crystal  symmetry  functional  result
CoCu3Sn6  P3m1  r2SCAN  volumetric mass density 8.001 g/cm³; ⟨dNN⟩ 2.610 Å; a-axis length 4.284 Å; unit cell dimension c 12.56 Å; Cu–neighbour distance averaged over the 8 closest atoms 2.725 Å; Co–neighbour distance averaged over the 8 closest atoms 2.633 Å
ZrMn₆AlIn₄Sn  P6̄m2, hexagonal  r2SCAN  volumetric mass density 7.041 g/cm³; ⟨dNN⟩ 2.771 Å; a-axis length 5.521 Å; unit cell dimension c 9.164 Å; Sn–neighbour distance averaged over the 6 closest atoms 2.911 Å; In–neighbour distance averaged over the 6 closest atoms 2.844 Å